formula & system & functional & remark & vacancy-mechanism activation energy referenced to Pd self-diffusion, ΔE$_{m}$ − E$_{b}$ with E$_{b}$ positive for attraction [eV] \\
\hline
Hg at an Pd site in a-Pd$_{78}$Cu$_{6}$Si$_{16}$ & average over sites & RPBE on r²SCAN geometries & the same calculation in r2SCAN missed its lab check; a learned potential made the glass; only 2 sites gave a value; sites were chosen for an easy hop of the host's atom & -0.27 \\